Calculations on Zr substituting for Ni at the Σ9 (221)[1-10] symmetric tilt grain boundary in CsCl-type NiAl (substituting for Ni 1.3 Å from the boundary plane, one solute atom per 0.74 nm²) with DFT (r2SCAN) (remark: not checked against measurements; a lower, rearranged form isn't counted) yield an E$_{seg}$ relative to a substitutional site in bulk NiAl (negative if bound) of -0.58 eV.